Simulation summary

Within TASK, a complex of one nitrogen vacancy and 2 fluorine atoms near the interface of HfO$_2$ on GaN(0001) (distance from interface 1 1.5 Å, within GaN, (0001) Ga-face in contact with HfO$_2$) (remark: one site in one model; includes a wider rearrangement of the stack; the same calculation in HSE06 missed its lab check) is found to have a (+1/-1) charge transition level above the VBM of GaN of 3.03 eV.
an Al vacancy near the interface of pseudomorphic Al0.5Ga0.5N on GaN(0001) (4.1 Å into the Al0.5Ga0.5N from interface 1, the Ga face, (0001), of GaN against Al0.5Ga0.5N, at a site bonded to 4 N) was studied in r2SCAN meta-GGA (remark: one site in one model; one charge is only metastable; the defect moves or rebonds away from this site; a broken-symmetry spin state; the same calculation in HSE06 missed its lab check), where its (+2/+1) charge transition level above the VBM of GaN equals -0.20 eV.
a Ga dangling bond with three N back-bonds plus an added Cl atom near the interface between SiO$_2$ and GaN(1-100) (0.6 Å deep in GaN, measured from interface 1) was studied in TASK (remark: one site in one model; one charge is only metastable; a lower structure may be missing; the passivant also bonds to other atoms; its depth differs with its charge; the same calculation in HSE06 missed its lab check), where its (+2/+1) charge transition level above the VBM of GaN equals -0.29 eV and its (+2/0) charge transition level above the VBM of GaN equals -0.35 eV.
Within r2SCAN meta-GGA, interstitial H in the near-interface region of the Al$_2$SiO$_5$/GaN(0001) system (2.3 Å into amorphous Al$_2$SiO$_5$ from interface 2, N face (000-1) of GaN against Al$_2$SiO$_5$, bonded to 2 O at charge +1 and to 1 Al at charge -1) (remark: one site in one model; one charge is only metastable; the H stays a proton, with its electrons on the stack's own atoms; the same calculation in HSE06 missed its lab check) is found to have a (+1/0) charge transition level above the VBM of GaN of 3.58 eV.
Si at the N site near the Si$_3$N$_4$-on-GaN polar-face interfaces (distance from interface 1 3.9 Å, within GaN, (0001) Ga-face in contact with Si$_3$N$_4$) was studied in TASK (remark: one site in one model; includes a wider rearrangement of the stack; the same calculation in HSE06 missed its lab check), where its (+3/+2) charge transition level above the VBM of GaN equals 1.92 eV and its (+2/-1) charge transition level above the VBM of GaN equals 1.82 eV.
N-on-O substitution close to the Al$_2$O$_3$/GaN(0001) heterointerface (1.8 Å from the N-face GaN (000-1) interface (interface 2) into the amorphous Al$_2$O$_3$, bonded to 3 Al) was studied in r2SCAN meta-GGA (remark: one site in one model; one charge is only metastable; the glass itself may hold the carrier; includes a wider rearrangement of the stack; the same calculation in HSE06 missed its lab check), where its (+2/+1) charge transition level above the VBM of GaN equals -0.03 eV and its (+2/0) charge transition level above the VBM of GaN equals -0.12 eV.
Within HISS, a V_N–H complex near the pseudomorphic Al$_{0.25}$Ga$_{0.75}$N/GaN(0001) interface (1.0 Å into the Al0.25Ga0.75N from interface 1, the Ga face, (0001), of GaN against Al0.25Ga0.75N) (remark: one site in one model; a metastable level in HSE06; the passivant doesn't stay bonded at the defect; the same calculation in HSE06 missed its lab check) is found to have a (+2/+1) charge transition level above the VBM of GaN of 3.05 eV.